## In2Al4AsPSb4 in Cm
LAK results
remark: doubtful: it includes the strain energy of another functional's geometry
InAl2PSb2–InAl2AsSb2 mixing energy (P3m1 endmembers as reference): -0.294 meV/atom